Simulation summary

[DFT-PBEsol] rhombohedral Ba2BiTaO6: E − E(Pmm2) = -128.1 meV atom⁻¹